DD-PBE0 on HSE06 geometries run on monoclinic HfO2 (P21/c), La on Hf's site next to S on O's site, charge 0, spin 1/2, on the O site with 3 Hf at a mean 2.08 Å, about C1 symmetry, nucleus: S with 2 O at 2.32 to 2.55 Å, 3 Hf at 2.45 to 2.74 Å and 1 La at 2.94 Å, part of the defect and with the most spin (remark: this charge is never the stable one; the isotropic part lacks core polarization) finished: isotropic ³³S hyperfine coupling a = 32.2 MHz, axial ³³S hyperfine coupling b (A∥ = a + 2b) = 57.9 MHz
r2SCAN on HSE06 geometries run on alpha-quartz SiO2 (P3221), S on O's site next to a vacancy of O, charge -1, spin 1/2, about C1 symmetry, nucleus: S with 2 Si at 2.07 to 2.15 Å, part of the defect, 2.15 Å from the atom with the most spin (remark: a lower, rearranged state exists; the isotropic part lacks core polarization) finished: isotropic ³³S hyperfine coupling a = -2.94 MHz, axial ³³S hyperfine coupling b (A∥ = a + 2b) = 0.91 MHz